Computed values

V12Pt3As (Pmmm) was studied in r2SCAN, where its V–V nearest-neighbor distance equals 2.32 Å, its first-neighbor distance r(V–As) equals 2.62 Å and its first-neighbor distance r(V–Pt) equals 2.64 Å.

CuGaTiSe₃ (#63) was studied in r2SCAN, where its first-neighbor distance r(Cu–Se) equals 2.36 Å, its first-neighbor distance r(Ti–Se) equals 2.61 Å and its first-neighbor distance r(Ga–Se) equals 3.06 Å.

Within r2SCAN+rVV10, CsTlNbCl₆ (#15) is found to have a first-neighbor distance r(Nb–Cl) of 2.40 Å, a first-neighbor distance r(Tl–Cl) of 3.01 Å and a first-neighbor distance r(Cs–Cl) of 3.34 Å.

Within r2SCAN+rVV10, RbLiPaTe4 (P21/m) is found to have a first-neighbor distance r(Li–Te) of 2.61 Å, a first-neighbor distance r(Pa–Te) of 2.94 Å and a first-neighbor distance r(Rb–Te) of 3.58 Å.